Calculated properties

1. AlAuO₂ (R3̄m, rhombohedral): DFT (LDA) ΔH_f -2.24 eV atom⁻¹
2. L12 Fe₃Ni (Pm3̄m, cubic), -1.2% equibiaxial strain in (111): DFT (PBE) (remark: doubtful) mean Fermi speed 2.502 10⁵ m/s
3. LaOs₃Pb₂ (P6/mmm, hexagonal), under an applied pressure of 3 GPa: DFT (PBE) density of states within about 0.2 eV of the Fermi energy 1.322 states/eV per atom
4. B20 AlPt (P2₁3, cubic): DFT (PBE) ΔH_f -1.07 eV atom⁻¹; vs experimental value: formation enthalpy -47.95 kcal/mol (298 K)
5. Ag₃Au₃Sn₂ (Pmm2, orthorhombic): DFT (LDA) (remark: doubtful) density of states within about 0.2 eV of the Fermi energy 0.301 states/eV per atom
6. WC-type zirconium monosulfide (P6̄m2, hexagonal): DFT (r2SCAN) (remark: without LO-TO splitting) highest Γ-point phonon frequency 322 cm-1
7. AsBaSr (Imm2, orthorhombic): MACE-MPA-0 (machine-learned potential) average volume per atom 36.2 Å³/atom
8. FeCo2NiB4 (Pm): DFT (PBE) shortest Fe–neighbor distance in the first coordination shell 2.094 Å, longest Fe bond length in the first coordination shell 2.156 Å
9. Ag₂Ni (I4/mmm, tetragonal): EAM (force field) elastic modulus C44 57.51 GPa, Poisson's ratio ν_H in the Hill approximation 0.348, longitudinal acoustic velocity (polycrystalline average) 4.112 km/s, polycrystalline transverse sound velocity 1.986 km/s, Debye characteristic temperature from elastic data 266.8 K
10. FeNaO₆Sn₂ (C2/c, monoclinic), ferromagnetic (001) sheets with alternating magnetization: DFT (PBEsol) largest atomic spin magnetic moment 3.894 Bohr magnetons, ΔE relative to the FM-initialized calculation -76.91 meV per Fe atom
11. MgAgSb (F-43m), +2.4% biaxial strain in the (001) plane: DFT (r2SCAN) density of states within about 0.2 eV of the Fermi energy 0.127 states/eV per atom, strain energy per atom 4.333 meV per atom, average of the two in-plane principal stresses (tension taken as positive) 1.180 GPa
12. HfO₈Si₂Ti (I4̄m2, tetragonal), using the HfZrSi₂O₈ cell parameters: DFT (PBEsol) avg. NN distance r_NN 1.726 Å, average of the 8 shortest interatomic distances from the Ti site 2.156 Å
13. Cu₃NaOS (R3m, rhombohedral): MACE-MPA-0 (machine-learned potential) lowest zone-center optical phonon frequency (negative if imaginary) 45.64 cm-1
14. Au₅Na (P6/mmm, hexagonal): DFT (PBEsol) (remark: doubtful: it includes the strain energy of another functional's geometry) ΔH_f -0.15 eV atom⁻¹
15. HfNi₄Sn (F4̄3m, cubic), +2% equibiaxial strain in (001): DFT (PBEsol) average volume per atom 13.4 Å³/atom
16. CdCo₃O₄ (P4̄m2, tetragonal): PET-OMat-S (machine-learned potential) (remark: not the ground state) lowest zone-center optical phonon frequency (negative if imaginary) 65.91 cm-1